Si3Ge (P-4m2) with S on 6.25% of the Ge sites (7.5×10²⁰ cm⁻³), ordered alloy, periodic array of neutral dopants, at the undoped r2SCAN lattice, no spin-orbit coupling | TASK on r2SCAN geometries (remark: not checked against measurements; its carriers are neither clearly free nor bound) | energy of the conduction-band valley at fractional position 0.33 along the Γ→Z line relative to the conduction-band minimum, undoped host: 0.254 eV